| Crystal | Space group | Case | Functional | Result | experiment |
|---|---|---|---|---|---|
| BiFeO3 (bismuth ferrite) | P4mm, No. 99 | +1.5% uniaxial deformation along [100] | rev-vdW-DF2 | largest spin moment on one atom 3.664 μB; energy relative to the unstrained cell 1.203 meV/atom; uniaxial stress, positive in tension 2.082 GPa | unstrained BiFeO3 (perovskite, R3c): ordered moment 3.7 μB (for Fe, neutron diffraction) |
| BiSbSe3 | Cc, No. 9 | - | DFT (PBEsol) | theoretical band gap 0.22 eV | - |
| ScTi4Tl5 | P4/mmm, No. 123 | - | PET-OMat-S (machine-learned potential) | volume 20.8 Å³/atom | - |
| Hf2BiSb3 | Fmm2, No. 42 | - | MACE-MPA-0 (machine-learned potential) | lowest optical phonon at the zone centre (negative if imaginary) 50.32 cm⁻¹ | - |